crystal & space group & method & formation energy from the elements [eV per atom] \\
\hline
BaIr2H7 & Cmmm & PBEsol & -0.29 \\
ZrICl4 & C2/c & optB86b-vdW & -1.66 \\
RbGa7 & R-3m & r²SCAN+rVV10 & -0.15 \\
K3Au3P2 & R-3m & r2SCAN & -0.58 \\
rhombohedral ordered Zr$_{0.5}$Ti$_{0.5}$Al$_2$ & R$\bar{3}$m & r2SCAN & -0.48 \\
tetragonal Cs$_2$RbHgH$_4$F & I4/mcm & r²SCAN+rVV10 & -0.81 \\
rhombohedral SrBi$_2$S$_4$ & R$\bar{3}$m & r2SCAN & -0.97 \\
monoclinic BeThB$_2$O$_6$ & P2$_1$ & r2SCAN & -3.12 \\
tetragonal BaCu$_9$P$_2$ & I4/mmm & r2SCAN & -0.25 \\
trigonal CsSnVO$_4$ & P3m1 & r2SCAN & -2.22 \\
monoclinic Li$_2$MoF$_4$ & C2/m & r²SCAN+U & -2.65 \\
L-Mg$_2$NF & - & r²SCAN+D3 & -2.07 \\